{"compound": "TlSi3BO8", "space_group": "P-1", "method": "DFT-r2SCAN", "energy spacing of the two uppermost valence bands [eV]": 0.04}
{"compound": "KSi", "space_group": "P-43n", "method": "DFT-r2SCAN", "energy spacing of the two uppermost valence bands [eV]": 0.00}